Calculated properties

r²SCAN+U predicts that BaV$_4$O$_{10}$·4H$_2$O [P$\bar{1}$, No. 2] has a formation enthalpy of -1.94 eV atom⁻¹.

r2SCAN predicts that Au$_2$MnIn [Fm$\bar{3}$m, No. 225] has a formation enthalpy of -0.25 eV atom⁻¹.

r²SCAN+rVV10 gives V$_2$Au$_3$P$_3$ [C2/m, No. 12] a formation enthalpy of -0.43 eV atom⁻¹.

r2SCAN predicts that CrB$_2$ [R$\bar{3}$m, No. 166] has a formation enthalpy of -0.34 eV atom⁻¹. As measured, CrB2 (C32, hexagonal, P6/mmm) has a formation enthalpy of -31 kcal/mol.

r²SCAN+rVV10 gives HgReO$_3$ [Pmmm, No. 47] a formation enthalpy of -1.25 eV atom⁻¹.

r2SCAN gives Fe6CoPt [R-3m] a formation enthalpy of -0.16 eV atom⁻¹.

r2SCAN predicts that Nb3Mo2C [P4132] has a formation enthalpy of -0.09 eV atom⁻¹.

r²SCAN+U predicts that NiAlO$_2$(OH)$_2$ [Pmc2$_1$, No. 26] has a formation enthalpy of -1.76 eV atom⁻¹.

r²SCAN+rVV10 predicts that Cs2PbSn [C2/c] has a formation enthalpy of -0.41 eV atom⁻¹.

r2SCAN predicts that Cu$_2$HfO$_5$ [P2$_1$, No. 4] has a formation enthalpy of -1.72 eV atom⁻¹.

r2SCAN gives Zr$_2$SiO$_6$ [C2/c, No. 15] a formation enthalpy of -3.48 eV atom⁻¹.

r2SCAN gives ScNb$_3$Mn$_4$Be$_4$ [P$\bar{4}$m2, No. 115] a formation enthalpy of -0.09 eV atom⁻¹.

r2SCAN gives TlAuO$_2$ [Cmcm, No. 63] a formation enthalpy of -0.40 eV atom⁻¹.

r²SCAN+U predicts that NiVF$_4$ [Pmna, No. 53] has a formation enthalpy of -2.33 eV atom⁻¹.

r²SCAN+rVV10 gives InVTe$_3$ [C2/m, No. 12] a formation enthalpy of -0.41 eV atom⁻¹.

r2SCAN gives Cu$_{12}$Fe$_{17}$RuO$_{40}$ [C2/m, No. 12] a formation enthalpy of -1.29 eV atom⁻¹.